Computed values

Formula  Theory  Average segregation energy per defect [eV]  Boundary energy γ [J m-2]
O-doped Ru (11-22) GB (interstitial site 3)  r2SCAN (VASP, on a learned potential's structure, cutoff ev: 450, mesh ang: 32, semicore: True)  -0.31  0.58